DFT-LDA predicts that the (11-20) surface of TiBi2AlO6 (R-3) (8.3 Å film) has a WF of 4.48 eV.

GGA-PBEsol predicts that a neutral N vacancy in Ge3N4 (I-43d) (28-atom cell) has a largest atomic spin magnetic moment of 0.068 μB.

HSE06+D3(BJ) gives Te11Se(001) (C2) (slab thickness = 17.7 Å) a WF of 4.91 eV.

r²SCAN predicts that Br_Se (site 4 of 5) in Zr2Sn2S3Se5 (P1) (1/10 substitution) (remark: doubtful: it includes the strain energy of another functional's geometry) has a substitution energy of -0.20 eV.

GGA-PBE predicts that ordered ZnSe0.5Te0.5(11-20) (P3m1) (slab thickness = 8.4 Å) has a surface energy per unit area of 0.18 J m-2.

DFT-LDA gives TiSiN2O (P2_1) an ε_∞ (isotropic average) of 4.819 and a n_∞ (orientational average) of 2.195.

GGA-PBEsol gives MnP-type ruthenium monophosphide(100) (slab thickness = 11.0 Å) a mean nearest-neighbour distance of 2.321 Å, a z_max − z_min of the slab's atomic positions of 10.08 Å and a smallest interatomic separation of 2.274 Å.

GGA-PBEsol gives the (001) surface of NiB (Cmcm) (8.9 Å film) a surface energy per unit area of 2.81 J m-2.